Relaxed structures from a DFT study of S on N's site next to a vacancy of Al in AlN (P63mc)

They can include metastable forms and reference structures, such as a clean host or a free molecule. Learned potentials proposed many of the starting structures, and made any amorphous part.

A periodic cell (Al149N149S, net moment 2 μB), relaxed in HSE06:
299
Lattice="15.5237 0 0 -7.7618 13.4439 0 0 0 14.9044" pbc="T T T"
Al -0.001 1.793 0.003
Al 3.104 1.791 0.001
Al 9.316 1.791 -0.001
Al 12.42 1.793 0.001
Al -1.552 4.481 0.003
Al 1.552 4.481 0
Al 10.87 4.48 -0.001
Al -3.102 7.17 0
Al -0.002 7.171 0.001
Al -1.554 9.859 0.001
Al -3.105 12.547 0.001
Al -0.001 12.547 -0.001
Al -6.209 12.55 0
Al 3.104 12.55 -0.001
Al 6.21 12.551 -0.001
N 6.251 7.194 1.795
N 0.001 1.795 1.901
N 3.107 1.796 1.901
N 6.209 1.787 1.894
N 9.314 1.791 1.897
N 12.42 1.793 1.899
N -1.55 4.481 1.901
N 1.559 4.486 1.902
N 4.665 4.472 1.859
N 7.759 4.472 1.863
N 10.866 4.482 1.898
N -3.101 7.17 1.898
N 0.004 7.171 1.901
N 3.1 7.182 1.859
N 9.328 7.177 1.863
N -4.655 9.86 1.896
N -1.554 9.859 1.899
N 1.547 9.862 1.894
N 4.647 9.861 1.863
N 7.774 9.868 1.863
N -3.106 12.547 1.899
N -0.003 12.546 1.896
N 3.103 12.548 1.897
N 6.209 12.547 1.898
N -6.208 12.551 1.898
Al 4.687 6.291 2.257
Al 7.769 6.275 2.396
Al 6.214 8.968 2.396
Al 1.553 0.898 2.482
Al 4.658 0.894 2.483
Al 7.763 0.893 2.481
Al 10.867 0.897 2.482
Al 13.972 0.896 2.485
Al 0.004 3.588 2.486
Al 3.114 3.591 2.478
Al 6.215 3.579 2.469
Al 9.311 3.585 2.477
Al 12.419 3.586 2.485
Al -1.551 6.274 2.482
Al 1.562 6.28 2.478
Al 10.866 6.277 2.477
Al -3.106 8.962 2.482
Al -0.002 8.965 2.483
Al 3.102 8.971 2.469
Al 9.313 8.962 2.467
Al 4.655 11.648 2.477
Al 7.764 11.65 2.477
Al -4.658 11.651 2.482
Al -1.554 11.651 2.484
Al 1.55 11.654 2.481
N 7.979 6.143 4.272
N 6.204 9.217 4.272
N 1.55 0.898 4.38
N 4.654 0.888 4.384
N 7.768 0.884 4.38
N 10.869 0.898 4.38
N 13.973 0.897 4.382
N 6.223 3.534 4.374
N 0.009 3.591 4.385
N 3.115 3.583 4.383
N 9.317 3.571 4.378
N 12.42 3.586 4.382
N -1.552 6.272 4.38
N 1.556 6.284 4.383
N 10.873 6.275 4.378
N -3.107 8.961 4.382
N -0.009 8.964 4.384
N 3.067 9.001 4.374
N 9.316 8.964 4.374
N -1.556 11.65 4.383
N -4.66 11.65 4.381
N 1.544 11.663 4.38
N 4.646 11.661 4.378
N 7.766 11.657 4.378
S 5.025 6.486 4.473
Al -0.001 1.795 4.969
Al 3.1 1.78 4.971
Al 6.218 1.755 4.974
Al 9.317 1.783 4.969
Al 12.42 1.793 4.968
Al 4.687 4.343 5.045
Al 7.754 4.428 4.998
Al -1.551 4.48 4.969
Al 1.561 4.486 4.978
Al 10.864 4.481 4.967
Al -3.101 7.17 4.969
Al -0.014 7.172 4.971
Al 9.346 7.198 5.001
Al 3 7.266 5.045
Al -4.655 9.861 4.969
Al -1.56 9.859 4.971
Al 1.524 9.886 4.974
Al 4.607 9.879 4.998
Al 7.802 9.873 5.001
Al -3.109 12.541 4.971
Al -0.005 12.545 4.971
Al 6.207 12.546 4.967
Al -6.208 12.551 4.969
Al 3.098 12.556 4.969
N -0.001 1.792 6.866
N 3.1 1.789 6.867
N 6.209 1.786 6.871
N 9.313 1.789 6.866
N 12.418 1.792 6.865
N -1.554 4.481 6.866
N 1.551 4.481 6.874
N 4.649 4.452 6.907
N 7.758 4.472 6.876
N 10.865 4.48 6.865
N -3.106 7.169 6.865
N -0.006 7.169 6.867
N 3.075 7.178 6.907
N 9.318 7.17 6.877
N -4.662 9.856 6.866
N -1.557 9.858 6.867
N 1.547 9.862 6.871
N 4.647 9.86 6.876
N 7.763 9.863 6.877
N -6.211 12.548 6.865
N -3.108 12.545 6.867
N -0.004 12.546 6.868
N 3.101 12.549 6.866
N 6.207 12.547 6.865
N 6.216 7.174 7.187
Al 1.548 0.893 7.456
Al 4.654 0.893 7.457
Al 7.763 0.893 7.457
Al 10.866 0.896 7.454
Al 13.969 0.896 7.452
Al -0.004 3.583 7.456
Al 3.093 3.575 7.48
Al 6.215 3.578 7.485
Al 9.315 3.583 7.458
Al 12.417 3.584 7.452
Al -1.557 6.272 7.456
Al 1.537 6.269 7.48
Al 4.672 6.283 7.476
Al 7.747 6.281 7.482
Al 10.866 6.271 7.459
Al 6.208 8.946 7.482
Al -3.109 8.961 7.454
Al -0.005 8.962 7.457
Al 3.101 8.971 7.485
Al 9.307 8.959 7.468
Al -4.661 11.649 7.454
Al -1.556 11.65 7.455
Al 1.549 11.654 7.457
Al 4.655 11.653 7.458
Al 7.759 11.653 7.459
N 10.867 0.897 9.35
N 13.97 0.898 9.349
N 12.42 3.583 9.349
N 1.55 0.896 9.352
N 4.654 0.893 9.353
N 7.762 0.893 9.353
N -0.004 3.583 9.352
N 3.093 3.572 9.369
N 6.21 3.578 9.372
N 9.321 3.573 9.352
N 4.61 6.247 9.391
N 7.809 6.244 9.396
N -1.554 6.272 9.352
N 1.535 6.27 9.369
N 10.879 6.271 9.353
N -3.105 8.962 9.35
N -0.004 8.962 9.353
N 3.099 8.967 9.372
N 6.207 9.019 9.396
N 9.316 8.964 9.36
N -4.658 11.652 9.35
N -1.554 11.65 9.352
N 1.549 11.653 9.353
N 4.65 11.664 9.352
N 7.765 11.664 9.353
Al 6.21 7.171 9.819
Al -0.002 1.791 9.938
Al 3.101 1.784 9.945
Al 6.208 1.785 9.942
Al 9.316 1.788 9.939
Al 12.418 1.792 9.936
Al -1.555 4.48 9.938
Al 1.545 4.477 9.947
Al 10.868 4.479 9.936
Al -3.102 7.17 9.939
Al -0.009 7.171 9.945
Al 9.327 7.167 9.946
Al -4.656 9.86 9.938
Al -1.556 9.859 9.939
Al 1.545 9.862 9.942
Al 7.765 9.872 9.946
Al -3.106 12.545 9.939
Al -0.003 12.546 9.939
Al -6.209 12.55 9.939
Al 3.101 12.552 9.939
Al 6.208 12.55 9.936
Al 4.648 4.473 9.951
Al 7.773 4.47 9.95
Al 3.092 7.166 9.951
Al 4.653 9.875 9.95
N 0 1.793 11.837
N 3.103 1.787 11.84
N 6.208 1.781 11.836
N 9.315 1.788 11.835
N 12.419 1.793 11.835
N -1.553 4.481 11.837
N 1.547 4.479 11.841
N 4.654 4.469 11.848
N 7.767 4.465 11.841
N 10.87 4.479 11.833
N -3.1 7.171 11.835
N -0.006 7.172 11.84
N 3.093 7.174 11.848
N 6.21 7.171 11.793
N 9.331 7.176 11.839
N -4.65 9.863 11.833
N -1.554 9.86 11.836
N 1.542 9.864 11.836
N 4.645 9.872 11.841
N 7.775 9.871 11.839
N -3.105 12.546 11.836
N -0.003 12.546 11.836
N -6.206 12.552 11.835
N 3.101 12.551 11.835
N 6.209 12.552 11.833
Al 1.551 0.896 12.424
Al 4.656 0.892 12.423
Al 7.763 0.893 12.421
Al 10.867 0.897 12.422
Al 13.971 0.898 12.422
Al -0.003 3.584 12.425
Al 3.099 3.58 12.419
Al 6.212 3.575 12.411
Al 9.321 3.58 12.419
Al 12.42 3.584 12.422
Al -1.554 6.273 12.424
Al 1.545 6.272 12.419
Al 4.664 6.278 12.385
Al 7.763 6.275 12.372
Al 10.873 6.272 12.418
Al -3.104 8.963 12.421
Al -0.004 8.964 12.423
Al 3.097 8.97 12.411
Al 6.211 8.963 12.372
Al 9.321 8.967 12.412
Al -4.657 11.652 12.421
Al -1.554 11.651 12.421
Al 1.55 11.654 12.421
Al 4.655 11.66 12.419
Al 7.763 11.659 12.418
N 1.552 0.898 14.322
N 4.656 0.894 14.321
N 7.764 0.894 14.318
N 10.868 0.897 14.319
N 13.972 0.899 14.32
N 0 3.585 14.323
N 3.097 3.58 14.314
N 6.213 3.573 14.304
N 9.324 3.579 14.314
N 12.422 3.584 14.32
N -1.551 6.273 14.322
N 1.544 6.27 14.314
N 4.659 6.275 14.307
N 7.778 6.267 14.277
N 10.878 6.269 14.313
N -3.104 8.962 14.319
N -0.003 8.963 14.321
N 3.096 8.972 14.304
N 6.212 8.981 14.277
N 9.322 8.967 14.305
N -4.657 11.653 14.319
N -1.554 11.651 14.319
N 1.551 11.655 14.318
N 4.656 11.663 14.314
N 7.763 11.664 14.313
Al 6.236 7.186 14.814
Al 6.211 1.787 14.9
Al 4.66 4.466 14.86
Al 7.766 4.476 14.87
Al 3.093 7.181 14.86
Al 9.325 7.172 14.871
Al -4.655 9.86 14.902
Al 1.548 9.863 14.9
Al 4.654 9.866 14.87
Al 7.769 9.867 14.871

A periodic cell (Al149N149S, charge -1, net moment 1 μB), relaxed in HSE06:
299
Lattice="15.5237 0 0 -7.7618 13.4439 0 0 0 14.9044" pbc="T T T"
Al 0.004 1.791 -0.001
Al 3.109 1.806 0.01
Al 6.21 1.803 0.01
Al 9.311 1.793 0
Al 12.419 1.794 0.001
Al -1.549 4.479 0.003
Al 4.668 4.459 0.028
Al 10.865 4.48 0.002
Al -3.103 7.169 0.001
Al -4.659 9.858 0.004
Al -1.549 9.857 0.006
Al -6.208 12.549 0.002
Al 0 12.549 0.002
Al -3.105 12.552 0.005
Al 3.105 12.551 0.001
Al 6.212 12.552 -0.001
N 4.667 4.275 1.821
N 6.431 7.308 1.789
N -0.009 1.781 1.897
N 3.079 1.758 1.901
N 6.237 1.754 1.901
N 9.319 1.789 1.898
N 12.418 1.795 1.9
N 1.527 4.444 1.892
N -1.556 4.478 1.903
N 7.767 4.468 1.888
N 10.866 4.479 1.9
N -3.106 7.17 1.899
N 0.003 7.161 1.902
N 9.318 7.164 1.896
N -4.66 9.854 1.901
N -1.546 9.852 1.904
N 1.551 9.877 1.9
N 4.668 9.922 1.892
N 7.761 9.871 1.896
N -6.213 12.538 1.898
N -3.105 12.54 1.901
N 0.001 12.541 1.898
N 3.103 12.558 1.902
N 6.216 12.563 1.898
S 3.46 7.011 2.011
Al 1.547 0.887 2.487
Al 4.658 0.906 2.475
Al 7.767 0.889 2.488
Al 10.865 0.905 2.488
Al 13.97 0.902 2.488
Al -0.008 3.561 2.488
Al 3.142 3.587 2.473
Al 6.179 3.581 2.473
Al 9.308 3.58 2.483
Al 12.415 3.586 2.487
Al 7.78 6.23 2.509
Al -1.563 6.27 2.488
Al 10.867 6.27 2.485
Al -3.106 8.962 2.486
Al 0.009 8.959 2.495
Al 6.193 9.015 2.514
Al 9.306 8.958 2.483
Al -4.658 11.651 2.484
Al -1.553 11.651 2.485
Al 1.545 11.67 2.49
Al 4.667 11.694 2.492
Al 7.763 11.659 2.486
Al 1.462 6.179 2.556
Al 3.12 9.118 2.561
N 1.543 0.89 4.386
N 4.655 0.893 4.38
N 7.767 0.892 4.387
N 10.867 0.9 4.386
N 13.968 0.899 4.386
N -0.006 3.582 4.388
N 3.093 3.579 4.385
N 6.216 3.575 4.384
N 9.313 3.586 4.383
N 12.417 3.587 4.385
N -1.56 6.276 4.385
N 1.519 6.268 4.423
N 7.763 6.273 4.389
N 10.865 6.274 4.382
N -3.108 8.962 4.384
N -0.002 8.965 4.393
N 3.092 9.008 4.429
N 6.203 8.976 4.393
N 9.31 8.963 4.383
N -4.66 11.649 4.383
N -1.553 11.651 4.384
N 1.548 11.66 4.388
N 4.657 11.662 4.391
N 7.759 11.654 4.384
N 4.658 6.286 4.791
Al 0 1.791 4.973
Al 3.103 1.796 4.96
Al 6.208 1.795 4.961
Al 9.311 1.795 4.97
Al 12.417 1.796 4.972
Al -1.554 4.481 4.971
Al 1.559 4.47 4.987
Al 4.657 4.493 4.96
Al 7.747 4.478 4.97
Al 10.861 4.482 4.969
Al -3.111 7.17 4.972
Al -0.015 7.174 4.994
Al 3.106 7.174 4.992
Al 6.202 7.17 5.003
Al 9.31 7.169 4.971
Al -4.661 9.859 4.969
Al -1.558 9.861 4.972
Al 1.537 9.875 5
Al 4.66 9.868 5.003
Al 7.76 9.862 4.975
Al -6.211 12.548 4.971
Al -3.108 12.551 4.965
Al -0.005 12.552 4.974
Al 3.102 12.553 4.975
Al 6.211 12.553 4.975
N -0.004 1.791 6.87
N 3.097 1.776 6.862
N 6.215 1.776 6.862
N 9.315 1.792 6.868
N 12.418 1.794 6.87
N 4.655 4.414 6.896
N -1.557 4.482 6.869
N 1.546 4.478 6.881
N 7.766 4.481 6.869
N 10.868 4.482 6.867
N -3.107 7.172 6.869
N -0.022 7.176 6.885
N 3.039 7.21 6.909
N 6.272 7.21 6.914
N 9.329 7.172 6.867
N -4.657 9.86 6.867
N -1.558 9.861 6.87
N 1.536 9.877 6.889
N 4.658 9.868 6.891
N 7.77 9.873 6.87
N -6.21 12.546 6.868
N -3.107 12.543 6.865
N -0.003 12.547 6.871
N 3.102 12.552 6.872
N 6.21 12.552 6.872
Al 4.655 6.272 7.266
Al 4.656 0.896 7.444
Al 6.21 3.571 7.448
Al 1.551 0.893 7.451
Al 7.761 0.895 7.452
Al 10.865 0.9 7.456
Al 13.97 0.899 7.457
Al -0.004 3.584 7.455
Al 3.103 3.569 7.452
Al 9.313 3.586 7.45
Al 12.417 3.586 7.455
Al -1.562 6.273 7.461
Al 1.537 6.277 7.465
Al 7.776 6.275 7.461
Al 10.869 6.274 7.454
Al -3.108 8.963 7.455
Al -0.009 8.966 7.464
Al 3.092 8.975 7.47
Al 6.222 8.976 7.47
Al 9.314 8.963 7.452
Al -4.658 11.652 7.452
Al -1.556 11.653 7.455
Al 1.547 11.662 7.464
Al 4.656 11.66 7.461
Al 7.764 11.657 7.457
N 1.549 0.893 9.35
N 4.657 0.892 9.343
N 7.765 0.893 9.349
N 3.092 3.572 9.346
N 6.224 3.573 9.343
N 9.322 3.581 9.347
N 4.657 6.274 9.281
N 10.867 0.899 9.353
N 13.97 0.898 9.354
N -0.01 3.581 9.351
N 12.418 3.585 9.353
N -1.559 6.272 9.357
N 1.538 6.269 9.362
N 7.78 6.267 9.353
N 10.871 6.273 9.352
N -3.106 8.963 9.355
N -0.006 8.966 9.359
N 3.101 8.978 9.366
N 6.214 8.981 9.36
N 9.317 8.964 9.35
N -4.657 11.651 9.352
N -1.554 11.651 9.354
N 1.551 11.659 9.359
N 4.657 11.664 9.355
N 7.763 11.656 9.354
Al 0.001 1.791 9.937
Al 3.105 1.789 9.933
Al 6.209 1.789 9.931
Al 9.313 1.793 9.936
Al 12.418 1.794 9.939
Al -1.554 4.48 9.94
Al 1.55 4.473 9.926
Al 4.658 4.486 9.872
Al 7.766 4.476 9.925
Al 10.866 4.481 9.937
Al -3.106 7.17 9.943
Al -0.005 7.171 9.937
Al 3.118 7.161 9.89
Al 6.202 7.163 9.879
Al 9.318 7.171 9.935
Al -4.657 9.86 9.939
Al -1.556 9.861 9.943
Al 1.547 9.864 9.937
Al 4.659 9.869 9.929
Al 7.767 9.863 9.938
Al -6.208 12.549 9.939
Al -3.106 12.55 9.938
Al -0.003 12.55 9.942
Al 3.104 12.553 9.941
Al 6.211 12.551 9.939
N 0.001 1.791 11.834
N 3.106 1.783 11.826
N 6.21 1.782 11.823
N 9.315 1.791 11.833
N 12.419 1.794 11.837
N -1.553 4.481 11.838
N 1.547 4.473 11.817
N 4.66 4.464 11.774
N 7.77 4.476 11.816
N 10.869 4.481 11.835
N -3.103 7.171 11.84
N -0.007 7.174 11.832
N 3.109 7.167 11.814
N 6.222 7.173 11.788
N 9.325 7.174 11.83
N -4.655 9.859 11.838
N -1.553 9.859 11.841
N 1.545 9.864 11.832
N 4.661 9.871 11.821
N 7.77 9.864 11.833
N -6.208 12.547 11.836
N -3.105 12.546 11.836
N -0.001 12.547 11.838
N 3.104 12.551 11.838
N 6.212 12.551 11.836
Al 4.681 6.248 12.344
Al 1.557 0.898 12.423
Al 4.658 0.898 12.424
Al 7.759 0.898 12.423
Al 10.865 0.899 12.423
Al 13.973 0.899 12.422
Al 0.003 3.583 12.42
Al 3.112 3.584 12.397
Al 6.209 3.581 12.396
Al 9.313 3.585 12.419
Al 12.419 3.586 12.424
Al -1.552 6.273 12.424
Al 1.548 6.263 12.38
Al 7.767 6.269 12.388
Al 10.867 6.273 12.423
Al -3.105 8.963 12.426
Al 0 8.962 12.423
Al 3.109 8.972 12.378
Al 6.211 8.961 12.388
Al 9.316 8.962 12.422
Al -4.656 11.653 12.424
Al -1.553 11.653 12.426
Al 1.551 11.654 12.423
Al 4.659 11.656 12.419
Al 7.764 11.653 12.422
N 4.694 6.239 14.22
N 1.553 0.895 14.317
N 4.658 0.897 14.32
N 7.765 0.892 14.316
N 10.868 0.898 14.32
N 13.971 0.899 14.317
N -0.002 3.584 14.315
N 3.095 3.582 14.28
N 6.228 3.574 14.276
N 9.32 3.583 14.315
N 12.42 3.586 14.321
N -1.547 6.274 14.324
N 1.551 6.266 14.282
N 7.774 6.266 14.282
N 10.87 6.273 14.32
N -3.103 8.962 14.323
N 0.006 8.959 14.325
N 3.111 8.972 14.279
N 6.204 8.967 14.285
N 9.312 8.96 14.321
N -4.657 11.649 14.321
N -1.552 11.648 14.323
N 1.555 11.649 14.321
N 4.658 11.658 14.316
N 7.761 11.651 14.319
Al 3.145 7.148 14.698
Al 6.205 7.154 14.824
Al 1.564 4.472 14.897
Al 7.754 4.475 14.892
Al 0.015 7.163 14.902
Al 9.308 7.163 14.9
Al 1.562 9.854 14.9
Al 4.661 9.863 14.892
Al 7.754 9.855 14.899

A periodic cell (Al149N149S, charge -2), relaxed in HSE06:
299
Lattice="15.5237 0 0 -7.7618 13.4439 0 0 0 14.9044" pbc="T T T"
Al 0.003 1.79 0.001
Al 3.109 1.811 0.013
Al 6.21 1.81 0.014
Al 9.311 1.795 0.004
Al 12.419 1.792 0.003
Al -1.551 4.478 0.004
Al 4.671 4.474 0.035
Al 10.862 4.482 0.004
Al -3.106 7.167 0.004
Al 0.014 7.162 0
Al 6.223 7.161 0.035
Al 9.299 7.161 0.014
Al 7.748 9.846 0.013
Al -4.663 9.856 0.009
Al -1.549 9.857 0.009
Al 1.566 9.85 0
Al -6.211 12.548 0.006
Al 0.001 12.55 0.004
Al 3.108 12.547 0.004
Al 6.213 12.546 0.001
Al -3.105 12.554 0.009
N 4.654 4.249 1.82
N 6.409 7.288 1.82
N -0.013 1.778 1.899
N 3.074 1.754 1.903
N 6.24 1.756 1.904
N 9.322 1.79 1.901
N 12.418 1.793 1.901
N 1.515 4.439 1.893
N -1.559 4.476 1.905
N 7.772 4.475 1.888
N 10.872 4.476 1.901
N -3.098 7.17 1.901
N -0.015 7.161 1.902
N 9.361 7.161 1.904
N -4.653 9.859 1.903
N -1.545 9.854 1.906
N 1.552 9.875 1.902
N 4.675 9.912 1.893
N 7.779 9.904 1.903
N -6.209 12.547 1.901
N -3.103 12.544 1.903
N 0.004 12.541 1.901
N 3.106 12.555 1.905
N 6.215 12.565 1.899
S 3.417 6.989 2.03
Al 1.545 0.887 2.489
Al 4.658 0.913 2.474
Al 7.768 0.892 2.488
Al 10.865 0.902 2.489
Al 13.967 0.898 2.49
Al -0.014 3.557 2.49
Al 3.132 3.583 2.473
Al 6.183 3.598 2.468
Al 9.303 3.591 2.481
Al 12.413 3.583 2.489
Al -1.567 6.269 2.49
Al 7.737 6.289 2.468
Al 10.873 6.27 2.488
Al 6.225 8.939 2.473
Al -3.107 8.961 2.486
Al 0.009 8.957 2.494
Al 9.3 8.953 2.474
Al -4.659 11.652 2.484
Al -1.552 11.653 2.486
Al 1.549 11.666 2.49
Al 4.674 11.677 2.49
Al 7.766 11.661 2.489
Al 1.443 6.18 2.554
Al 3.131 9.104 2.554
N 1.542 0.891 4.39
N 4.655 0.895 4.381
N 7.768 0.891 4.388
N 10.867 0.899 4.388
N 13.966 0.899 4.389
N -0.01 3.579 4.391
N 3.086 3.576 4.386
N 6.216 3.576 4.382
N 9.316 3.584 4.384
N 12.417 3.583 4.388
N -1.562 6.273 4.388
N 1.506 6.263 4.427
N 7.772 6.272 4.382
N 10.873 6.27 4.387
N -3.106 8.962 4.386
N -0.003 8.964 4.395
N 3.09 9.008 4.427
N 6.207 8.983 4.386
N 9.314 8.965 4.381
N -4.659 11.652 4.385
N -1.553 11.652 4.386
N 1.547 11.66 4.388
N 4.657 11.663 4.391
N 7.761 11.662 4.39
N 4.646 6.28 4.871
Al -0.003 1.789 4.975
Al 3.101 1.795 4.961
Al 6.209 1.799 4.958
Al 9.311 1.797 4.968
Al 12.416 1.794 4.973
Al -1.556 4.48 4.974
Al 1.555 4.469 4.989
Al 4.654 4.482 4.96
Al 7.749 4.489 4.956
Al 10.861 4.481 4.968
Al -3.112 7.17 4.974
Al -0.02 7.173 4.998
Al 3.091 7.177 4.986
Al 6.207 7.172 4.96
Al 9.308 7.166 4.958
Al -4.663 9.858 4.965
Al -1.558 9.862 4.972
Al 1.539 9.874 4.998
Al 4.669 9.862 4.989
Al 7.757 9.86 4.961
Al -6.211 12.548 4.972
Al -3.108 12.553 4.965
Al -0.004 12.553 4.974
Al 3.103 12.551 4.974
Al 6.21 12.551 4.975
N -0.005 1.79 6.873
N 3.094 1.774 6.864
N 6.216 1.774 6.861
N 9.316 1.791 6.868
N 12.417 1.793 6.872
N 4.654 4.396 6.895
N -1.558 4.482 6.873
N 1.543 4.476 6.884
N 7.766 4.479 6.862
N 10.869 4.48 6.868
N -3.107 7.173 6.872
N -0.028 7.176 6.888
N 3.022 7.218 6.906
N 6.282 7.215 6.895
N 9.333 7.173 6.861
N -4.655 9.861 6.866
N -1.559 9.862 6.872
N 1.533 9.879 6.888
N 4.656 9.869 6.884
N 7.773 9.877 6.864
N -6.209 12.547 6.871
N -3.106 12.544 6.866
N -0.003 12.547 6.872
N 3.101 12.552 6.873
N 6.209 12.553 6.873
Al 4.656 6.274 7.191
Al 4.656 0.897 7.444
Al 6.212 3.571 7.445
Al 9.31 3.587 7.447
Al 7.775 6.278 7.445
Al 9.313 8.962 7.444
Al 1.55 0.892 7.454
Al 7.761 0.896 7.451
Al 10.864 0.899 7.456
Al 13.969 0.897 7.459
Al -0.005 3.583 7.457
Al 3.103 3.567 7.455
Al 12.415 3.585 7.456
Al -1.565 6.273 7.464
Al 1.534 6.278 7.466
Al 10.866 6.274 7.451
Al -3.109 8.964 7.455
Al -0.008 8.967 7.465
Al 3.092 8.976 7.466
Al 6.223 8.973 7.455
Al -4.658 11.651 7.452
Al -1.556 11.654 7.455
Al 1.547 11.662 7.464
Al 4.656 11.656 7.457
Al 7.764 11.655 7.454
N 4.657 0.892 9.344
N 7.765 0.892 9.35
N 3.09 3.571 9.348
N 6.225 3.572 9.34
N 9.322 3.58 9.344
N 4.656 6.274 9.257
N 7.781 6.267 9.34
N 10.871 6.273 9.35
N 6.214 8.982 9.347
N 9.317 8.965 9.344
N 1.549 0.892 9.352
N 10.867 0.897 9.354
N 13.969 0.897 9.355
N -0.011 3.58 9.353
N 12.418 3.584 9.354
N -1.56 6.272 9.36
N 1.536 6.269 9.362
N -3.106 8.963 9.355
N -0.006 8.966 9.36
N 3.101 8.979 9.362
N -4.657 11.651 9.353
N -1.554 11.652 9.355
N 1.55 11.658 9.36
N 4.656 11.663 9.353
N 7.763 11.656 9.352
Al 0 1.79 9.939
Al 3.105 1.79 9.935
Al 6.209 1.792 9.932
Al 9.312 1.794 9.937
Al 12.417 1.793 9.941
Al -1.555 4.48 9.942
Al 1.55 4.474 9.927
Al 4.659 4.495 9.864
Al 7.764 4.479 9.922
Al 10.864 4.482 9.937
Al -3.109 7.17 9.943
Al -0.005 7.17 9.939
Al 3.126 7.158 9.881
Al 6.198 7.16 9.864
Al 9.314 7.17 9.932
Al -4.661 9.858 9.94
Al -1.556 9.861 9.945
Al 1.549 9.862 9.939
Al 4.662 9.864 9.927
Al 7.764 9.859 9.935
Al -6.21 12.547 9.94
Al 6.211 12.548 9.939
Al -3.106 12.55 9.94
Al -0.002 12.551 9.943
Al 3.105 12.55 9.942
N 0 1.79 11.835
N 3.106 1.784 11.827
N 6.21 1.782 11.824
N 9.315 1.791 11.834
N 12.418 1.792 11.838
N -1.554 4.48 11.838
N 1.546 4.473 11.817
N 4.661 4.469 11.771
N 7.769 4.477 11.811
N 10.868 4.481 11.834
N -3.104 7.171 11.84
N -0.007 7.173 11.834
N 3.112 7.166 11.807
N 6.222 7.173 11.771
N 9.323 7.174 11.824
N -4.657 9.859 11.838
N -1.554 9.859 11.843
N 1.546 9.863 11.834
N 4.661 9.868 11.817
N 7.769 9.862 11.827
N -6.209 12.547 11.836
N -3.105 12.547 11.838
N -0.001 12.547 11.84
N 3.104 12.549 11.838
N 6.211 12.549 11.835
Al 1.557 0.897 12.426
Al 4.658 0.901 12.427
Al 7.758 0.9 12.425
Al 10.864 0.897 12.425
Al 13.972 0.895 12.424
Al 0.003 3.583 12.422
Al 3.115 3.589 12.399
Al 6.209 3.587 12.397
Al 9.309 3.588 12.421
Al 12.417 3.586 12.425
Al -1.553 6.273 12.426
Al 1.553 6.265 12.382
Al 4.69 6.255 12.359
Al 7.759 6.273 12.397
Al 10.862 6.274 12.425
Al -3.107 8.963 12.428
Al 0.001 8.962 12.426
Al 3.112 8.966 12.382
Al 6.211 8.952 12.399
Al 9.311 8.959 12.427
Al 4.66 11.65 12.422
Al 7.763 11.646 12.426
Al -4.658 11.651 12.427
Al -1.554 11.653 12.428
Al 1.553 11.652 12.426
N 4.704 6.247 14.227
N 1.553 0.895 14.318
N 4.658 0.898 14.322
N 7.765 0.892 14.318
N 10.867 0.896 14.321
N 13.97 0.897 14.318
N -0.005 3.582 14.316
N 3.094 3.585 14.28
N 6.228 3.576 14.276
N 9.321 3.581 14.314
N 12.419 3.584 14.321
N -1.548 6.273 14.323
N 1.551 6.266 14.282
N 7.779 6.261 14.276
N 10.871 6.273 14.318
N -3.103 8.962 14.325
N 0.005 8.959 14.326
N 3.11 8.967 14.282
N 6.204 8.971 14.28
N 9.313 8.96 14.322
N -1.552 11.649 14.325
N 1.555 11.648 14.323
N -4.656 11.65 14.323
N 4.657 11.656 14.316
N 7.762 11.651 14.318
Al 3.155 7.141 14.717
Al 1.563 4.473 14.899
Al 7.753 4.486 14.897
Al 4.669 9.853 14.899
